[r2SCAN] CeInNSe2 (P4/nmm): wave-like tunneling fraction of the lattice thermal conductivity at 300 K from the Boltzmann transport equation with r2SCAN = 8 %, highest-to-lowest directional ratio of lattice thermal conductivity κ_l at 300 K obtained by solving the BTE with r2SCAN force constants = 4.23, r2SCAN BTE phonon thermal conductivity κ_ph in the direction of poorest heat conduction at 300 K = 0.70 W/m·K, r2SCAN Boltzmann-equation mean phonon linewidth relative to frequency at 300 K = 4.9 %, lattice thermal conductivity along the most conductive direction at 300 K (BTE, r2SCAN) = 2.98 W/m·K, Λ_50 at 300 K (phonon BTE, r2SCAN) = 4.2 nm